Computed values

r2SCAN + defect scattering theory gives S(Al) in nickel monoaluminide (NiAl) (Pm-3m) (remark: not checked against measurements; another form has nearly the same energy) a residual resistivity increase per at.% of defects, dilute limit of 7.35 μΩ cm per at.%.

r2SCAN+rVV10//rev-vdW-DF2 predicts that Mo((CH3)3CNH2)(NH) adsorbed on Mo/N-terminated β-Mo2N(001) (remark: the same calculation in rev-vdW-DF2 missed its lab check) has an energy of formation from Mo(s), CH₄(g), NH₃(g) and H₂(g) of 2.18 eV.

transition-state theory on HSE06-D3(BJ)//r2SCAN+rVV10 gives the reaction O-H* + Mo(NtBu)2(NMe2)2 → O-Mo(NtBu)2(NMe2)* + HNMe2 (Mo(NtBu)2(NMe2)2 = bis(tert-butylimido)bis(dimethylamido)molybdenum) at a full inhibitor layer of butylphosphonic acid (bound by BuPO3H2 + OH* → PC4H10O3* + H2O; 5.4 per nm²) on a-Al₂O₃ with a surface OH coverage of 7.2 per nm² (1.11 nm² supercell, gas pressure 10 Pa) (remark: not checked against measurements; crowded by its periodic images; from a constrained structure, not a true saddle; one patch of a glass that a learned potential made; the reference layer relaxed to a lower form; the slab has a lower form; with estimated vibrations) a base-10 logarithm of the unimolecular rate constant from the adsorbed state in s⁻¹ at 250 °C of -166.9.

transition-state theory on rev-vdW-DF2//r2SCAN+rVV10 gives the reaction Mo(C6H6)2 → C12H11Mo* + H* (by C-H scission) at a full inhibitor layer of (dimethylamino)trimethylsilane (bound by SiMe3(NMe2) → SiC5H14N* + ½ H2; 2.0 per nm²) on bare Mo(110) slab (1.54 nm² supercell, gas pressure 10 Pa) (remark: not checked against measurements; a structure isn't fully relaxed; an unconfirmed saddle; assumes that the H is carried off; the inhibitors move aside, over an unknown barrier; with estimated vibrations) a log10 of the net turnover frequency in s⁻¹ at 150 °C, neglecting competing reactions of -5.1, a log10 of the net turnover frequency in s⁻¹ at 250 °C, neglecting competing reactions of -4.3 and a log10 of the net turnover frequency in s⁻¹ at 350 °C, neglecting competing reactions of -3.7.

transition-state theory on ωB97M-V//r2SCAN+rVV10 gives the reaction O-[C4H12NSi]* + Ru(EtCp)(dmpd) → O-Ru(EtCp)* + [C4H12NSi]dmpd (Ru(EtCp)(dmpd) = (2,4-dimethylpentadienyl)(ethylcyclopentadienyl)ruthenium) at a full inhibitor layer of bis(dimethylamino)dimethylsilane (bound by SiMe2(NMe2)2 + H* → SiC4H12N* + C2H7N; 0.7 per nm²) on methylated a-SiO₂ (SiOCH model) with 2.8 Si-CH₃ and 1.4 OH per nm² (1.45 nm² supercell, gas pressure 10 Pa) (remark: not checked against measurements; a higher saddle may lie on the way; one patch of a glass that a learned potential made; the slab may have a lower form; with estimated vibrations) a base-10 logarithm of the unimolecular rate constant from the adsorbed state in s⁻¹ at 250 °C of -19.1.

r2SCAN meta-GGA predicts that an O atom (bonded to 2 In, 1 Ga and 1 Zn; 3.28 Å from the defect) at interstitial H (charge -1; as a hydroxyl; nearest metals Zn at 2.5 Å, Zn at 2.6 Å, In at 2.6 Å, In at 2.8 Å and Ga at 2.8 Å) in In-Ga-Zn oxide (amorphous, 2:1:1 metal atomic ratio) (remark: such values missed their lab check; a learned potential made the glass; metals trap two of the electrons, and in HSE06 such forms are almost never as stable as charge +1; includes a lasting rearrangement of the glass) has a ¹⁷O quadrupolar coupling constant C_Q of -2.03 MHz and a quadrupolar asymmetry parameter ηQ of 0.23.

scalar-relativistic MP2 gives the Fe + Mo system (two neutral atoms in free space) (spin treatment: unrestricted, state: lowest found) (remark: unlike r2SCAN's) a net number of unpaired electrons at 2 Å of 4.

r2SCAN on r2SCAN+rVV10 geometries predicts that a surface O atom (bonded to 3 La; 2.8 Å below the surface's top heavy atom; one of 2 alike) of fluorinated hexagonal La2O3(0001), with 15.0 F per nm² (remark: one of several forms of this termination; the surface is metastable, as it has a lower form; a little less sure, as it converged slowly) has an O Bader charge (core-hole state, incl. hole charge) of -0.84 e.

PBEsol on r2SCAN+rVV10 geometries predicts that perovskite-type DyAlO₃ (SG Pnma, σij = 0, pseudocubic a ≤ b ≤ c) (remark: not checked against measurements) has a mean Z*aa(Dy) of 3.75 e, an average Born dynamical charge of Dy along b of 4.00 e, a mean Born effective charge Z*cc of Dy of 4.00 e, a mean Z*aa(Al) of 2.94 e, an average Born dynamical charge of Al along b of 2.93 e and a mean Born effective charge Z*cc of Al of 2.93 e.

HSE06 on r2SCAN+rVV10 geometries gives an unsupported (011) nanosheet comprising 3 cationic layers of m-HfO₂ (P21/c) (unpassivated) (remark: not checked against measurements; the k-mesh can miss a band edge) an ionization potential (IP) at the face with the higher vacuum level of 7.91 eV, an IE (lower-E_vac face) of 7.21 eV, a higher-vacuum-level-side electron affinity of 2.99 eV, a depth of the conduction band minimum below the lower of the two surface vacuum levels of 2.29 eV and a calculated Eg (counting any surface states) of 4.92 eV.

r2SCAN + a Boltzmann size-effect model gives Li₅Ni₃N₃ (P-62m) ((10-11) single crystal, in-plane transport perpendicular to [-12-10], fully diffuse surface scattering (p = 0)) (remark: not checked against measurements; its bulk resistivity comes from a calculation that missed its lab check) an electrical resistivity at T = 295 K for a square cross-section interconnect line with 5 nm width of 520 μΩ-cm, an electrical resistivity at T = 295 K for a square cross-section interconnect line with 10 nm width of 273 μΩ-cm and an electrical resistivity at T = 295 K for a square cross-section interconnect line with 20 nm width of 150 μΩ-cm.

r2SCAN meta-GGA gives a free-standing 3.04 nm thick (100) film of Cu (Fm-3m) (17 atomic layers) a density of states at the Fermi level of 0.295 states/(eV atom).